## tetragonal NpAsSe (P4/nmm), neutral Vac_Np defect, 24-atom supercell
PBEsol results
DOS near EF (about ±0.4 eV): 1.761 states/eV per atom
degree of spin polarisation around EF: 85.66 %
net μ_spin per cell: 22.86 Bohr magnetons
largest single-site spin moment (m_max): 3.166 Bohr magnetons

## trigonal SbTe (P3̄m1), Sc_Sb defect (site 1 of 3), site fraction 1/18
rev-vdW-DF2 results
substitution energy: -2.57 eV